Computed values

- tetragonal ZrP2 in I4/mcm, (101) facet: r2SCAN surface energy 1.5 J/m²
- trigonal Pm2Cd3F12 in P-3, (10-10) facet: r2SCAN+rVV10 surface energy 0.8 J/m²
- orthorhombic CaCdO2 in Pnma, (101) facet: r2SCAN (remark: perhaps lowered by a distortion) surface energy 1.0 J/m²
- tetragonal Sr2NbO4 in I4/mmm, (101) facet: r2SCAN+rVV10 surface energy 1.0 J/m²
- triclinic Sc4Nb4F27 in P-1, (010) facet: r2SCAN surface energy 0.6 J/m²
- trigonal CaPbMgTe3 in P3m1, (01-12) facet: r2SCAN surface energy 0.3 J/m²
- NaCl-type LaO, (311) facet: r2SCAN surface energy 1.0 J/m²
- Ta3BeB5 in Amm2, (113) surface: r2SCAN surface energy 2.2 J/m²
- tetragonal Ge11Sb in P-4m2, (001) facet: r2SCAN+rVV10 surface energy 0.3 J/m²
- hexagonal HfTaN2 in P63/mmc, (10-12) facet: r2SCAN surface energy 1.6 J/m²
- hexagonal WRe3C2 in P-6m2, (20-21) facet: r2SCAN surface energy 3.7 J/m²
- cubic CaCu3Co4O12 in Im-3, (110) facet: r2SCAN surface energy 1.2 J/m²
- orthorhombic SrLa2Ga2O7 in Ama2, (111) facet: r2SCAN surface energy 1.3 J/m²
- tetragonal Al2SnS4 in I422, (110) facet: r2SCAN surface energy 0.1 J/m²
- tetragonal Sc2MgHfAs4 in I4/mmm, (001) facet: r2SCAN surface energy 0.7 J/m²
- monoclinic Ir5Si4 in P21/m, (301) facet: r2SCAN surface energy 2.0 J/m²
- rhombohedral WTeO6 in R-3, (01-12) facet: r2SCAN surface energy 1.0 J/m²
- K3BiO in C2/m, (131) surface: r2SCAN+rVV10 surface energy 0.3 J/m²
- Be8Ge8P15N in P1, (2-10) surface: r2SCAN (remark: may be polar) surface energy 1.1 J/m²
- Y2Ti2Si2O11 in P21/c, (010) surface: r2SCAN surface energy 1.1 J/m²
- triclinic CaSc22TcSe24S24 in P1, (010) facet: r2SCAN surface energy 0.3 J/m²
- tetragonal LaI2Cl in I4/m, (110) facet: r2SCAN surface energy 0.1 J/m²
- β-B2O3 in Cmc21, (110) facet: r2SCAN surface energy 0.6 J/m² [expt.: B2O3 (phase not stated): mean surface energy = 0.096 J/m² (solid)]
- tetragonal Mg2FeIr2 in P4/nmm, (001) facet: r2SCAN surface energy 0.5 J/m²